Calculated properties

AlScGe (P4/nmm), (100)-oriented surface, t_film = 11.6 Å by HISS => work function 3.95 eV
Y6As5Bi (C2/m), (010)-oriented surface, t_film = 6.2 Å by DFT-r2SCAN => work function 3.76 eV
face-centered cubic nickel, (111)-oriented surface, t_film = 12.0 Å by DFT-r2SCAN => work function 4.89 eV [measured: work function = 5.2 eV ((111) face)]
PdScSi, (11-20)-oriented film, ~11 Å thick, indexed on the ordered crystal's axes, outermost Pd replaced by Ag by HSEsol => work function 4.47 eV
Cu5Pd6Ta, (010)-oriented film, ~12 Å slab cut parallel to {110} of the tetragonal parent structure, with Ag occupying the outermost Cu sites by DFT-PBEsol => work function 4.66 eV
Zr3TaS8 (R-3m), sheet, 1 layer by r2SCAN+D3(BJ) => work function 5.31 eV
MnNb2Ta2 (I4/mmm), (101)-oriented surface, t_film = 12.4 Å by vdW-DF-cx => work function 3.11 eV
GaSc3O, (110)-oriented film, ~13 Å thick, indexed on the ordered crystal's axes, outermost Sc replaced by Bi by DFT (LDA) => work function 4.37 eV
MoV2, (110)-oriented film, thickness ≈ 11 Å, Ge substituted for the outermost V by BEEF-vdW => work function 4.37 eV
RuOsP4 (P2/m), (110)-oriented surface, t_film = 10.1 Å by DFT-r2SCAN => work function 5.03 eV
Bi2Ti2Sr2OF2 (I4/mmm), (100)-oriented surface, t_film = 8.1 Å by BEEF-vdW => work function 2.91 eV
Ga2Zn2Sc (I4/mmm), (100)-oriented surface, t_film = 3.9 Å by HISS => work function 3.95 eV
In3NiRh2Mg3 (P-62m), (10-10)-oriented surface, t_film = 19.6 Å by DFT-r2SCAN => work function 4.14 eV
ZrScGe (P4/nmm), (001)-oriented surface, t_film = 15.0 Å by DFT-PBEsol => work function 3.15 eV
TaNb3C2N2 (P-6m2), (11-20) surface, 4.5 Å film by DFT-PBEsol => work function 4.08 eV
IrCo2Al, (110) film, about 7 Å thick, with Cu for the outermost Al by DFT-r2SCAN (remark: doubtful) => work function 4.79 eV